{"formula": "Mg2Sc2Pt3", "sg": "R-3m", "xc": "PBEsol", "computed band gap [eV]": 0.00}
{"formula": "Bi4S3Te3", "sg": "Cm", "xc": "r2SCAN+D3(BJ)", "shortest distance from Te to its first shell of neighbours [Å]": 3.011, "longest distance from Te to its first shell of neighbours [Å]": 3.022}